First-principles data

formula  case  method  remark  result
TaH₂* + H* → TaH* + H₂* on Si-terminated TaSi₂(10-12)  -  RPBE//rev-vdW-DF2  the surface itself rearranges  activation energy relative to the separately adsorbed reactants 0.90 eV
Ruddlesden-Popper-type Ca₃Hf₂O₇  (001) film at 0% biaxial strain, space group Cmc21, the ideal Ruddlesden-Popper cell's axes a ≤ b, single domain at 0 K and fixed strain  DFT-LDA  not checked against measurements  mean static dielectric constant ε0 22.0; static out-of-plane permittivity 20.6; a-axis static dielectric constant 22.7; zero-frequency dielectric constant for E ∥ b 22.7; static dielectric constant along c 20.6
W(110) with Pt on 1/4 of the lattice sites of the first layer  -  GGA-PBEsol  the added element's arrangement is assumed  electron work function 4.87 eV
the reactant complex of the gas-phase silylation InF3 + Si2H6 → In(SiH3)F2 + SiH3F  singlet  ωB97X-D3(BJ)  -  distance between the In and F atoms whose bond is broken in the reaction 1.96 Å; Mayer bond order (MBO) of the In–F bond cleaved during the reaction 0.74; d(Si–Si) of the breaking bond 2.34 Å; Mayer BO for the Si-Si bond that undergoes cleavage 0.92; separation of the indium and silicon atoms between which the reaction forms a bond 3.10 Å; Mayer bond order of the new In–Si bond made by the reaction 0.15
CH₃N(CH₂)CH₂CN(CH)CH₃ adsorbate on the Al/Co-terminated CoAl(110) facet  -  rev-vdW-DF2  -  shortest adsorbate-to-substrate C–Co bond distance 1.81 Å; shortest adsorbate-to-substrate N–Al bond distance 2.08 Å; longest C-N bond length in the adsorbate 1.51 Å; r(C–C) within the adsorbate 1.51 Å
an antiparallel bilayer of boron phosphide on MoS2 sliding from AbA Ba to AbA Cb stacking  sites lettered from the bottom, anions in capitals, strained to a common lattice  optB86b-vdW  not checked against measurements  a 3.187 Å; change in the electrostatic potential rise from the vacuum below to the vacuum above 135.2 mV; 2D switchable OOP polarization (half the absolute change in dipole moment per area) 0.599 pC/m
(21-31) twin in hcp Hf  -  RPBE  not checked against measurements; may depend on the cell's size; the boundary is a wide layer  work of separation per unit area 2.74 J m-2
the gas-phase ion-pair formation e⁻ + Se(SiH3) → Se⁻ + SiH3⁺ + e⁻  -  CCSD(T)//ωB97X-D3(BJ)  not checked against measurements  reaction threshold energy from thermochemistry at 0 K 9.22 eV